{"compound": "MnRu₂", "space_group": "C2/m", "method": "DFT (r2SCAN)", "mean atomic volume [Å3/atom]": 13.5}
{"compound": "GaLaMg₂N", "space_group": "Cmcm", "method": "DFT (r2SCAN)", "mean atomic volume [Å3/atom]": 19.1}
{"compound": "K2CdBiH", "space_group": "P21/m", "method": "r²SCAN+rVV10", "mean atomic volume [Å3/atom]": 29.3}
{"compound": "Al₄Co₃Fe", "space_group": "P4/mmm", "method": "DFT (r2SCAN)", "mean atomic volume [Å3/atom]": 11.7}